First-principles data

[PBE+D3(BJ)] S1 Sn1 Te1 (P3m1): density = 5.824 g/cm³, mean distance to the nearest neighbour = 2.745 Å, lattice constant a = 3.854 Å, lattice constant c = 6.171 Å, mean distance from Te to its 3 nearest neighbours = 2.921 Å
[GGA-PBEsol] Cs2CdPbBr3Cl3 (R3m), 1 + 1 superlattice: density = 4.549 g/cm³, mean distance to the nearest neighbour = 2.906 Å, lattice constant a = 7.845 Å, lattice constant c = 19.14 Å, mean distance from Br to its 2 nearest neighbours = 2.835 Å, mean distance from Cl to its 2 nearest neighbours = 2.709 Å
[r²SCAN] Br1 Ca1 Cl1 (P21212), superlattice with a 2 + 2 repeat: density = 2.810 g/cm³, mean distance to the nearest neighbour = 2.781 Å, lattice constant a = 6.426 Å, lattice constant b = 6.712 Å, lattice constant c = 8.519 Å, mean distance from Cl to its 3 nearest neighbours = 2.777 Å
[GGA-PBEsol] Al1 N3 Sc2 (I4/mmm): density = 4.237 g/cm³, mean distance to the nearest neighbour = 2.092 Å, lattice constant a = 3.099 Å, lattice constant c = 12.97 Å, mean distance from Al to its 6 nearest neighbours = 2.151 Å
[r²SCAN] Hg1 Mg2 Pb1 Se4 (P3m1), superlattice with a 1 + 1 repeat: density = 5.346 g/cm³, mean distance to the nearest neighbour = 2.640 Å, lattice constant a = 4.301 Å, lattice constant c = 14.97 Å, mean distance from Hg to its 4 nearest neighbours = 2.668 Å, mean distance from Pb to its 4 nearest neighbours = 2.954 Å
[rVV10] SnPbSSe (Pm), 2 + 2 superlattice: density = 6.408 g/cm³, mean distance to the nearest neighbour = 2.907 Å, lattice constant a = 4.331 Å, lattice constant b = 4.284 Å, lattice constant c = 12.21 Å, β of the conventional cell = 91.13 °
[GGA-PBEsol] AgNiPdSn (P3m1): density = 9.082 g/cm³, mean distance to the nearest neighbour = 2.502 Å, lattice constant a = 3.997 Å, lattice constant c = 5.175 Å, mean distance from Ag to its 8 nearest neighbours = 2.775 Å
[PBE+D3(BJ)] Mo1 S2 Se1 Te1 V1 (P3m1), superlattice with a 2 + 2 repeat: density = 6.071 g/cm³, mean distance to the nearest neighbour = 2.451 Å, lattice constant a = 3.269 Å, lattice constant c = 24.68 Å, mean distance from Se to its 3 nearest neighbours = 2.515 Å, mean distance from Te to its 3 nearest neighbours = 2.697 Å
[r²SCAN] HfZrTi2Si4 (P-1), 2 + 2 superlattice: density = 6.162 g/cm³, mean distance to the nearest neighbour = 2.529 Å, lattice constant a = 5.148 Å, lattice constant b = 6.759 Å, lattice constant c = 7.401 Å, mean distance from Zr to its 7 nearest neighbours = 2.722 Å
[GGA-PBEsol] Al2Ga2N2PAs (Pm), 3 + 3 superlattice: density = 4.313 g/cm³, mean distance to the nearest neighbour = 2.049 Å, lattice constant a = 5.901 Å, lattice constant b = 10.51 Å, lattice constant c = 6.097 Å, β of the conventional cell = 90.02 °
[GGA-PBE] Ga1 La1 Pd2 Sb1 (Pma2), superlattice with a 2 + 2 repeat: density = 8.345 g/cm³, mean distance to the nearest neighbour = 2.716 Å, lattice constant a = 6.506 Å, lattice constant b = 10.31 Å, lattice constant c = 6.443 Å, mean distance from Sb to its 4 nearest neighbours = 2.700 Å
[r²SCAN] zinc-blende Si0.5Ge0.5 (F-43m), superlattice with a 1 + 1 repeat: density = 3.927 g/cm³, mean distance to the nearest neighbour = 2.400 Å, lattice constant a = 5.543 Å, mean distance from Ge to its 4 nearest neighbours = 2.400 Å, mean distance from Si to its 4 nearest neighbours = 2.400 Å
[GGA-PBEsol] Al1 Bi1 Ga1 Sb1 (P3m1), superlattice with a 2 + 2 repeat: density = 5.849 g/cm³, mean distance to the nearest neighbour = 2.691 Å, lattice constant a = 4.396 Å, lattice constant c = 14.50 Å, mean distance from Bi to its 4 nearest neighbours = 2.722 Å, mean distance from Sb to its 4 nearest neighbours = 2.680 Å
[r²SCAN] Pb2Cd2Se2TeS (Pm), 1 + 1 superlattice: density = 7.242 g/cm³, mean distance to the nearest neighbour = 2.791 Å, lattice constant a = 7.305 Å, lattice constant b = 4.276 Å, lattice constant c = 7.353 Å, β of the conventional cell = 107.2 °
[PBE+D3(BJ)] TiSnSe4 (P3m1): density = 5.689 g/cm³, mean distance to the nearest neighbour = 2.636 Å, lattice constant a = 3.680 Å, lattice constant c = 12.01 Å, mean distance from Se to its 3 nearest neighbours = 2.637 Å
[LDA] ordered Mg0.25Cd0.25Zn0.5O (P-4m2), superlattice with a 2 + 2 repeat: density = 5.549 g/cm³, mean distance to the nearest neighbour = 1.981 Å, lattice constant a = 3.268 Å, lattice constant c = 18.57 Å, mean distance from Mg to its 4 nearest neighbours = 1.952 Å, mean distance from Cd to its 4 nearest neighbours = 2.164 Å
[GGA-PBE] ordered Ta0.5Nb0.5Ga3 (Cmme), superlattice with a 2 + 2 repeat: density = 8.946 g/cm³, mean distance to the nearest neighbour = 2.704 Å, lattice constant a = 5.412 Å, lattice constant b = 8.774 Å, lattice constant c = 10.82 Å, mean distance from Nb to its 12 nearest neighbours = 2.842 Å
[GGA-PBEsol] Hf2 Pd1 Zn1 (P4/mmm): density = 12.58 g/cm³, mean distance to the nearest neighbour = 2.830 Å, lattice constant a = 3.324 Å, lattice constant c = 6.315 Å, mean distance from Hf to its 14 nearest neighbours = 3.019 Å
[GGA-PBE] ordered Ba0.5Sr0.5ZrO3 (P4/mmm), superlattice with a 1 + 1 repeat: density = 5.634 g/cm³, mean distance to the nearest neighbour = 2.273 Å, lattice constant a = 5.943 Å, lattice constant c = 4.200 Å, mean distance from Ba to its 12 nearest neighbours = 2.983 Å, mean distance from Sr to its 12 nearest neighbours = 2.960 Å
[GGA-PBE] cubic BaPbO3 (Pm-3m): density = 7.924 g/cm³, mean distance to the nearest neighbour = 2.355 Å, lattice constant a = 4.349 Å, mean distance from Pb to its 6 nearest neighbours = 2.175 Å; vs experiment: density = 8.3 g/cm³ (perovskite), a = 4.273 Å (cubic perovskite)
[GGA-PBEsol] ordered IrNiGe0.5Si1.5 (Pm): density = 10.27 g/cm³, mean distance to the nearest neighbour = 2.344 Å, lattice constant a = 5.395 Å, lattice constant b = 3.332 Å, lattice constant c = 5.926 Å, β of the conventional cell = 90.22 °
[GGA-PBEsol] Ni1 Si1 V6 (Pm-3), superlattice with a 1 + 1 repeat: density = 6.505 g/cm³, mean distance to the nearest neighbour = 2.378 Å, lattice constant a = 4.644 Å, mean distance from Ni to its 12 nearest neighbours = 2.592 Å, mean distance from Si to its 12 nearest neighbours = 2.600 Å
[GGA-PBE] MoO3 (Pm-3m): density = 4.292 g/cm³, mean distance to the nearest neighbour = 1.909 Å, lattice constant a = 3.819 Å, mean distance from Mo to its 6 nearest neighbours = 1.909 Å; vs experiment: MoO3 (Pnma): density = 4.7 g/cm³ (given as relative density)
[GGA-PBEsol] ordered Mg0.25Cd0.25Hg0.5Te (Pm), superlattice with a 1 + 1 repeat: density = 6.337 g/cm³, mean distance to the nearest neighbour = 2.805 Å, lattice constant a = 7.508 Å, lattice constant b = 4.607 Å, lattice constant c = 7.942 Å, β of the conventional cell = 90.03 °